{"compound": "trigonal YScAlN3", "space_group": "P3m1", "method": "r2SCAN", "remark": "without LO-TO splitting", "ω_max(Γ) [cm⁻¹]": 681}
{"compound": "B2 CoAl", "space_group": "Pm-3m", "method": "r2SCAN", "electronic density of states near the Fermi level (within about 0.2 eV) [states/eV per atom]": 0.355, "mean magnitude of the group velocity on the Fermi surface [10⁵ m/s]": 3.290}
{"compound": "Ta3Nb2C5", "space_group": "Cm", "method": "r2SCAN", "calculated band-gap energy [eV]": 0.0}
{"compound": "orthorhombic MgCoO2", "space_group": "Pmmm", "system": "(100) biaxial strain, ε = +1%", "method": "LDA", "largest on-site spin moment [Bohr magnetons]": 2.226, "strain energy Es [meV/atom]": 1.830, "average in-plane stress (tensile positive) [GPa]": 3.897}